GeO8Si2Sn in Immm, in the TiGeSi2O8 lattice
functional: r2SCAN
mean distance to the nearest neighbour: 1.799 Å
mean distance from the Sn site to its 6 nearest neighbours: 1.977 Å

MnZn2O3 in Cm, on the lattice of CoZn2O3
functional: PBEsol
mean distance to the nearest neighbour: 1.953 Å
mean distance from the Mn site to its 4 nearest neighbours: 1.991 Å

GaIn2N4Sc in Cm, (001) biaxial strain, ε∥ = -1.5%, ε⊥ = 0
functional: PBEsol
mean distance to the nearest neighbour: 2.017 Å
shortest distance from Sc to its first shell of neighbours: 2.035 Å
longest distance from Sc to its first shell of neighbours: 2.113 Å

wolframite-type ferrous tungstate, under +2.25% shear between [100] and [010]
functional: PBEsol
mean distance to the nearest neighbour: 1.892 Å
shortest distance from Fe to its first shell of neighbours: 2.021 Å
longest distance from Fe to its first shell of neighbours: 2.083 Å

Co2Mo in Fd-3m, in the NbCo2 lattice
functional: PBEsol
mean distance to the nearest neighbour: 2.485 Å
mean distance from the Mo site to its 16 nearest neighbours: 2.786 Å

AsSbS3, sheet
functional: PBEsol
mean distance to the nearest neighbour: 2.594 Å
height between the outermost atoms: 6.282 Å
lattice constant a: 3.720 Å
mean distance from the As site to its 6 nearest neighbours: 2.601 Å

NbS4Sb in P3m1, in the SbVS4 lattice
functional: PBE+D3(BJ)
mean distance to the nearest neighbour: 2.537 Å
mean distance from the Nb site to its 6 nearest neighbours: 2.491 Å

BiKO6Ti2 in P4/mmm, in the KBiHf2O6 lattice
functional: PBEsol
mean distance to the nearest neighbour: 2.207 Å
mean distance from the Ti site to its 6 nearest neighbours: 2.056 Å

O8Ti3Zr in P-4m2, uniaxial [110] strain of +1.5%, laterally clamped
functional: PBEsol
mean distance to the nearest neighbour: 1.973 Å
shortest distance from Zr to its first shell of neighbours: 2.022 Å
longest distance from Zr to its first shell of neighbours: 2.192 Å

δ-titanium(III) nitride, (001) biaxial strain, ε∥ = +1.5%, ε⊥ = 0
functional: PBEsol
mean distance to the nearest neighbour: 2.103 Å
shortest distance from Ti to its first shell of neighbours: 2.103 Å
longest distance from Ti to its first shell of neighbours: 2.135 Å

B20 nickel monosilicide in P2_13, uniaxial [111] strain of -4.5%, laterally clamped
functional: PBE
mean distance to the nearest neighbour: 2.337 Å
shortest distance from Si to its first shell of neighbours: 2.296 Å
longest distance from Si to its first shell of neighbours: 2.421 Å

Ag4Br5Na in C2/m, (001) biaxial strain, ε∥ = +2.4%, ε⊥ = 0
functional: PBE
mean distance to the nearest neighbour: 2.922 Å
shortest distance from Ag to its first shell of neighbours: 2.895 Å
longest distance from Ag to its first shell of neighbours: 3.030 Å

Si2TiW in Pm, uniaxial [100] strain of +1.6%, laterally clamped
functional: PBEsol
mean distance to the nearest neighbour: 2.533 Å
shortest distance from Si to its first shell of neighbours: 2.513 Å
longest distance from Si to its first shell of neighbours: 2.668 Å

CuIn4 in I4/mmm, uniaxial [100] strain of +3%, laterally clamped
functional: PBE
mean distance to the nearest neighbour: 3.058 Å
shortest distance from Cu to its first shell of neighbours: 2.895 Å
longest distance from Cu to its first shell of neighbours: 2.895 Å

NTaTi in Cmmm, under +5.4% shear between [100] and [001]
functional: PBE
mean distance to the nearest neighbour: 2.070 Å
shortest distance from Ta to its first shell of neighbours: 2.091 Å
longest distance from Ta to its first shell of neighbours: 2.171 Å

α-quartz-type gallium(III) arsenate in P3_121, uniaxial [11-20] strain of -2.4%, laterally clamped
functional: PBEsol
mean distance to the nearest neighbour: 1.728 Å
shortest distance from Ga to its first shell of neighbours: 1.832 Å
longest distance from Ga to its first shell of neighbours: 1.844 Å